Calculated properties

r2SCAN gives a (001)-oriented surface of V3Ag (#129) a work function φ of 3.94 eV.
r2SCAN predicts that a (010)-oriented surface of Ba2Au2Ge (#63) has a work function φ of 1.81 eV.
r2SCAN predicts that a (112)-oriented surface of HfCuSi (#62) has a work function φ of 4.32 eV.
r2SCAN predicts that a (102)-oriented surface of MoSi2 (molybdenum disilicide) (#62) has a work function φ of 4.53 eV. Measurements on MoSi2 (I4/mmm) find a work function of 4.73 eV.
r2SCAN gives a (102)-oriented surface of RuAuAl2 (#123) a work function φ of 4.85 eV.
r2SCAN gives a (102)-oriented surface of TiWFe4Al2 (#141) (spin-unpolarized) a work function φ of 4.70 eV.
RPBE gives a (100)-oriented surface of indium antimonide-IV (#63) a work function φ of 4.18 eV. In the lab, InSb (F-43m) shows a work function of 4.77 eV (300 K, photoelectric emission).
r2SCAN predicts that a (21-30)-oriented surface of Zr2GaN (#194) has a work function φ of 3.08 eV.
r2SCAN gives a (111)-oriented surface of Heusler ScPd2Sn (#225) a work function φ of 4.65 eV.
r2SCAN gives the (100) surface of MnCo10B3 (Fm-3m) a work function φ of 4.36 eV.
r2SCAN gives the (210) surface of Hf4MoGe3 (I4/mcm) a work function φ of 3.99 eV.
r2SCAN gives a (100)-oriented surface of Ta6C5 (#65) a work function φ of 3.73 eV.
r²SCAN+rVV10 gives a (310)-oriented surface of LiRh4In5 (#83) a work function φ of 4.48 eV.
r2SCAN predicts that a (100)-oriented surface of Mn2Co3Ge (#65) has a work function φ of 4.41 eV.
r2SCAN predicts that the (112) surface of Ta2Si (I4/mcm) has a work function φ of 4.08 eV.
r2SCAN gives a (10-11)-oriented surface of Sc2Co3Ga (#194) a work function φ of 3.27 eV.
PBEsol predicts that a (116)-oriented surface of SmFe2Si2 (#139) (spin-unpolarized) has a work function φ of 3.98 eV.
r2SCAN gives a (10-12)-oriented surface of CrRu3 (#194) a work function φ of 4.26 eV.
PBEsol gives a (111)-oriented surface of Y2GaSn (#11) a work function φ of 3.83 eV.
r2SCAN gives a (10-11)-oriented surface of dhcp lanthanum (#194) a work function φ of 3.00 eV. When La (α, hexagonal, P63/mmc) is measured, the work function is 3.5 eV.
r2SCAN gives a (11-23)-oriented surface of Ti2MnCo3 (#166) a work function φ of 4.25 eV.
r2SCAN gives a (11-22)-oriented surface of 1H-CaAlSi a work function φ of 3.89 eV.
PBEsol gives the (001) surface of Zr2GeSiTe2 (P-4m2) a work function φ of 4.74 eV.
r2SCAN predicts that the (10-17) surface of Ba2P (R-3m) has a work function φ of 2.20 eV.